First-principles data

Formula & Space group & Theory & r2SCAN Drude scattering time τ of electrons at 300 K, including any SOC correction [fs] & Ziman resistivity ρe-ph at T = 77 K (r²SCAN plus SOC correction, if any) [uOhm cm] & Drude plasma frequency from r2SCAN, SOC-corrected where applicable [eV] & d ln ρe-ph/dT at T = 300 K (r2SCAN, SOC-corrected where applicable) [% per K] & Resistivity anisotropy ρ_max/ρ_min & Phonon-limited electrical resistivity at 300 K in the lowest-resistivity direction [uOhm cm] \\
\hline
MgAg5 & P-62m & DFT-r2SCAN & 22.3 & 0.62 & 8.20 & 0.350 & 1.13 & 3.01 \\
NbCu2 & P6/mmm & DFT-r2SCAN & 21.5 & 1.21 & 4.84 & 0.373 & 8.72 & 3.97 \\